Computed values

* AuMg2Sr (No. 63): DFT (r2SCAN) (remark: without LO-TO splitting) top optical phonon 241 cm⁻¹
* scheelite-type ZnCaF4, n-type carriers: HSE06 + SOC highest power factor over relaxation time (300 K) 3.1 ×10¹⁰ W/(m K² s), highest power factor over relaxation time (600 K) 8.8 ×10¹⁰ W/(m K² s), highest power factor over relaxation time (900 K) 16 ×10¹⁰ W/(m K² s)
* BaMgPF (P4/nmm), electrons: r²SCAN + SOC highest power factor over relaxation time (300 K) 3.1 ×10¹⁰ W/(m K² s), highest power factor over relaxation time (600 K) 8.7 ×10¹⁰ W/(m K² s), highest power factor over relaxation time (900 K) 16 ×10¹⁰ W/(m K² s)
* La6MnSn2S14 (P3): r²SCAN and PBEsol+U strongest infrared line 169 cm-1, strongest infrared line's intensity 1933 km/mol, total infrared intensity 11157 km/mol, highest polar longitudinal frequency 402 cm-1
* ordered Hg0.25Cd0.75Te (No. 115): HSE06 + SOC undoped conductivity over relaxation time (a, 600 K) 0.00093 ×10¹⁸ per Ω m s, undoped conductivity over relaxation time (a, 900 K) 0.025 ×10¹⁸ per Ω m s, undoped conductivity over relaxation time (c, 600 K) 0.00090 ×10¹⁸ per Ω m s, undoped conductivity over relaxation time (c, 900 K) 0.024 ×10¹⁸ per Ω m s
* CrMn3MgO8 (No. 8): r²SCAN+U (remark: without LO-TO splitting) top optical phonon 672 cm⁻¹
* BeGeSb2 (No. 122), n-type carriers: r²SCAN + SOC (remark: The undoped crystal's own electrons and holes change the coefficient by 10 μV/K or more up to 10¹⁹ per cm³ at 300 K, up to 10¹⁹ at 600 K and up to 10²⁰ at 900 K, and the second set's often at heavier doping and lower temperature too. Those values, of which some even have their sign reversed, hang on the gap, and on giving electrons and holes the same relaxation time. r2SCAN usually makes a gap too narrow. HSE06 gives these bands a gap of 0.36 eV) highest power factor over relaxation time (300 K) 7.3 ×10¹⁰ W/(m K² s), highest power factor over relaxation time (600 K) 28 ×10¹⁰ W/(m K² s), highest power factor over relaxation time (900 K) 59 ×10¹⁰ W/(m K² s)
* Zr3InN2 (No. 194): DFT (r2SCAN) plasma energy 2.7 eV, root mean square Fermi speed 0.29 ×10⁶ m/s, coupling weighted logarithmic mean phonon energy 24 meV, coupling weighted root mean square phonon energy 32 meV, lambda times mean square phonon energy 730 meV², phonon energy below which half of lambda lies 22 meV